Computed values

r²SCAN+rVV10 run on Ga3K2 (I4/mmm) finished: shear modulus = 22 GPa, Young's modulus = 52 GPa